Calculated properties

r2SCAN gives Ba8In3Ga2 [Cmmm] a ρλ along the worst axis of 53.1 ×10⁻¹⁶ Ω m² and a current spin polarisation P of -38 %.
r2SCAN predicts that Y3IrPt2In3 [P-62m] has a ρλ along the worst axis of 18.9 ×10⁻¹⁶ Ω m².
r2SCAN predicts that tetragonal BaCa2Au2 [I4/mmm] has a ρλ along the worst axis of 23.2 ×10⁻¹⁶ Ω m².
r2SCAN predicts that orthorhombic Y5In2Ga [Pbam] has a ρλ along the worst axis of 46.7 ×10⁻¹⁶ Ω m².
r2SCAN predicts that tetragonal Ni9PdSb2 [P4/mmm] has a ρλ along the worst axis of 23.7 ×10⁻¹⁶ Ω m² and a current spin polarisation P of 3 %.
r2SCAN+rVV10 gives monoclinic Hg4Br [C2/m] a ρλ along the worst axis of 50.6 ×10⁻¹⁶ Ω m².
r2SCAN gives rhombohedral BaMg4Ag2Zn [R-3m] a ρλ along the worst axis of 209 ×10⁻¹⁶ Ω m².
r2SCAN+rVV10 predicts that Ba3In4Bi4 [Immm] has a ρλ along the worst axis of 77.7 ×10⁻¹⁶ Ω m².
r2SCAN predicts that orthorhombic WFePt2 [Pmmm] has a ρλ along the worst axis of 27.1 ×10⁻¹⁶ Ω m².
r2SCAN predicts that hexagonal SrPd3Be2 [P6/mmm] has a ρλ along the worst axis of 24.0 ×10⁻¹⁶ Ω m².
r2SCAN gives monoclinic Ba4SrAg2 [P21/m] a ρλ along the worst axis of 83.2 ×10⁻¹⁶ Ω m² and a current spin polarisation P of 4 %.
r2SCAN gives orthorhombic VCoB [Cmcm] a ρλ along the worst axis of 12.7 ×10⁻¹⁶ Ω m² and a current spin polarisation P of -1 %.